Computed values

Compound  Symmetry  Case  Method  Result
K2NiF4-type Sr2MnO4  -  -  r2SCAN+U  calculated smallest valence-to-conduction band separation at the same k-point 1.22 eV
Ta6V2O11  P-3m1  -  GGA-PBE  calculated smallest valence-to-conduction band separation at the same k-point 0.48 eV
Li5TlO3  R3m  -  r2SCANh  calculated smallest valence-to-conduction band separation at the same k-point 2.71 eV; volumetric mass density 4.88 g/cc
K3MoAsF5  P-1  -  r2SCAN+U  calculated smallest valence-to-conduction band separation at the same k-point 1.09 eV
tetragonal Mg3CrS4  I4/mcm  -  HSE06  calculated smallest valence-to-conduction band separation at the same k-point 2.29 eV; volumetric mass density 3.02 g/cc
triclinic I7Cl  P1  -  HSE06  calculated smallest valence-to-conduction band separation at the same k-point 2.01 eV
rucklidgeite (PbBi2Te4)  -  -  HSE06  calculated smallest valence-to-conduction band separation at the same k-point 0.94 eV
lizardite-type Co3Si2O5(OH)4  P31m  -  r2SCAN+U+rVV10  calculated smallest valence-to-conduction band separation at the same k-point 2.97 eV
trigonal Rb2ReF6  P-3m1  -  HSE06  calculated smallest valence-to-conduction band separation at the same k-point 4.17 eV
tetragonal MgFeGaS4  I-4  -  r²SCAN  calculated smallest valence-to-conduction band separation at the same k-point 1.28 eV
M'-lutetium tantalate  P2/c  -  HSE06  calculated smallest valence-to-conduction band separation at the same k-point 6.12 eV
triclinic NaBeTiCl7  P-1  no spin  r2SCAN+U  calculated smallest valence-to-conduction band separation at the same k-point 3.12 eV